Calculated properties

GGA-PBE predicts that LiZn₂AlS₄ (space group Pmn2₁) has a magnetization M of 0.00 μB/atom. r2SCAN+U predicts that SrLaMnFeO6 (space group R3) has a magnetization M of 0.80 μB/atom. r²SCAN gives CaPdH₂ (space group Cmcm) a magnetization M of 0.00 μB/atom. r²SCAN predicts that RhIrO4 (space group Cmm2) (remark: the magnetic order is undecided) has a magnetization M of 0.06 μB/atom. r²SCAN predicts that CdBeTe2 (space group Pna21) has a magnetization M of 0.00 μB/atom. r2SCAN+rVV10 predicts that CrOF₂ (space group Cc) (remark: the magnetic order is undecided) has a magnetization M of 0.00 μB/atom. r²SCAN predicts that Ba₄Cu₃ZrO₉ (space group Pm3̄n) has a magnetization M of 0.00 μB/atom. r2SCAN+U gives NiCo₂O₂F₄ (space group P4₂/mnm) a magnetization M of 0.67 μB/atom. r²SCAN gives K₂PdI₂Br₄ (space group Imm2) a magnetization M of 0.00 μB/atom. r2SCAN+rVV10 gives PbUO₄ (space group Pbcm) a magnetization M of 0.00 μB/atom. r2SCAN+U gives Mn₂OsVO₆ (space group P1) a magnetization M of 0.90 μB/atom. HSE predicts that chalcopyrite GaAlAs₂ (space group I4̄2d) has a magnetization M of 0.00 μB/atom.